First-principles data

Q: What does r2SCAN + SOC give for electrons in BiGaO3 in P4mm?
A: The thermopower S with 1e+18 carriers/cm³ at 300 K is -377 μV/K, the thermopower S with 1e+19 carriers/cm³ at 300 K is -188 μV/K and the thermopower S with 1e+20 carriers/cm³ at 300 K is -57 μV/K.

Task: estimate the r2SCAN meta-GGA result for Mg2N3P in Cmc21.
Answer: slope of the VB edge energy vs. temperature at T = 300 K in a fixed cell 0.19 meV/K, VBM ZPR (fixed lattice) 208 meV and VBM renormalization at 300 K without thermal expansion 239 meV

Task: estimate the PBEsol + SOC result for Ir2MgSiSr in P4/nmm.
Answer: T_c assuming an effective Coulomb repulsion μ* of 0.10 0.00 K and T_c assuming an effective Coulomb repulsion μ* of 0.16 0.00 K

Q: What does r2SCAN + SOC give for GeHgSe in Pmn21 (remark: The undoped crystal's own electrons and holes change the coefficient by 10 μV/K or more up to 10¹⁹ per cm³ at 600 K and up to 10²⁰ at 900 K, and the second set's often at heavier doping and lower temperature too. Those values, of which some even have their sign reversed, hang on the gap, and on giving electrons and holes the same relaxation time. r2SCAN usually makes a gap too narrow. HSE06 gives these bands a gap of 0.45 eV)?
A: The undoped conductivity σ along lattice vector a divided by scattering time τ at 300 K is 0.0029 ×10¹⁸ per Ω m s, the undoped conductivity σ along lattice vector a divided by scattering time τ at 600 K is 0.31 ×10¹⁸ per Ω m s, the undoped conductivity σ along lattice vector a divided by scattering time τ at 900 K is 1.9 ×10¹⁸ per Ω m s, the relaxation-time-normalized electrical conductivity of the undoped crystal parallel to the b axis at 300 K is 0.0027 ×10¹⁸ per Ω m s, the relaxation-time-normalized electrical conductivity of the undoped crystal parallel to the b axis at 600 K is 0.28 ×10¹⁸ per Ω m s and the relaxation-time-normalized electrical conductivity of the undoped crystal parallel to the b axis at 900 K is 1.7 ×10¹⁸ per Ω m s.

Task: estimate the r2SCAN+U and HSE06 result for Ca5FeSi6O18 in P-1.
Answer: optical dielectric constant 2.69, ionic permittivity 4.63, real part of the refractive index 1.64, double refraction 0.016, reflectance in the transparent region below the gap 0.059 and optical polarizability 33.2 Å³ per formula unit

Task: estimate the r2SCAN meta-GGA result for Al4C4Zr in P-3m1 (remark: may be too low, without LO-TO splitting).
Answer: highest phonon frequency ω_max 869 1/cm

Task: estimate the r2SCAN+U+rVV10 result for ClOTi in Pmmn (at 600 kelvin).
Answer: cutoff frequency for 50% of the phonon heat transport 103 1/cm and cutoff frequency for 90% of the phonon heat transport 511 1/cm

Task: estimate the r2SCAN meta-GGA result for Cu2S4SiSr in I-42m.
Answer: highest longitudinal-optic (LO) polar mode frequency 552 1/cm

Q: What does r2SCAN meta-GGA give for BaSrCuO3 in C2/m?
A: The energy above the ground-state hull is 7 meV/atom, the E_coh is 4.95 eV/atom and the calculated density is 5.93 g/cc.

Q: What does r2SCAN meta-GGA give for ferroelectric LiNbO3?
A: The frequency of the strongest IR mode is 579 1/cm, the integrated intensity of the strongest infrared absorption band is 2242 km/mol, the total IR intensity is 7701 km/mol and the highest longitudinal-optic (LO) polar mode frequency is 864 1/cm.

Task: estimate the r2SCAN + SOC result for electrons in Al2S2Se in I41md.
Answer: thermopower S with 1e+18 carriers/cm³ at 600 K -465 μV/K, thermopower S with 1e+19 carriers/cm³ at 600 K -271 μV/K and thermopower S with 1e+20 carriers/cm³ at 600 K -107 μV/K

Q: What does r2SCAN+rVV10 give for C16H6AuCuF10N2 in P1?
A: The calculated electronic band gap E_g in the nonpolar reference state is 2.65 eV.

Task: estimate the r2SCAN meta-GGA result for LiNOSi in Pca21 (remark: without LO-TO splitting).
Answer: ω_max(Γ) 1051 1/cm

Q: What does r2SCAN+rVV10 give for ordered MgTe0.5S0.5 in P3m1?
A: The Mg–S nearest-neighbor distance is 2.44 Å and the Mg–Te nearest-neighbor distance is 2.71 Å.

Q: What does r2SCAN+U and HSE06 give for BaMnSi3O9 in P-6c2 (remark: signs depend on the cell's orientation)?
A: The piezoelectric strain tensor component d22 is -0.3 pC/N.

Task: estimate the r2SCAN+rVV10 result for monoclinic InSe in C2/m (at 300 kelvin).
Answer: third- to second-order force ratio F_3/F_2 in percent at classical thermal displacements 19, 4ph percentage of the scattering rate of heat-carrying modes 11 and percent of lattice heat conduction due to interband phonon tunneling 1